First-principles data

formula  symmetry  system  theory  remark  surface energy [J/m²]
Ta11O2  P1  (001) surface  r2SCAN meta-GGA  -  2.45
PrRuGe2  #63  (021) facet  r2SCAN meta-GGA  -  1.18
Ta3Co3GaSiAs  #20  (310) facet, spin-paired calculation  r2SCAN meta-GGA  -  2.79
Zn2SnSiN4  Pc  (210) surface  r²SCAN+rVV10  may be polar  2.08
Mg5Rh4Hg2  P4/mmm  (001) surface, another cut  r2SCAN meta-GGA  -  0.42
Pd2HfGa  #194  (20-21) facet  DFT (PBEsol)  -  1.94
Cd27Be6Ga2S35  P1  (110) surface  r2SCAN meta-GGA  -  0.60
orthorhombic perovskite YGaO3  -  (012) facet  r²SCAN+rVV10  -  1.79